hexagonal InNbS₂ (P-6m2)
functional: r²SCAN
calculated band-gap energy: 0.00 eV

cubic Ga₂Ge₅Rh₃ (I-43m)
functional: r²SCAN
calculated band-gap energy: 0.00 eV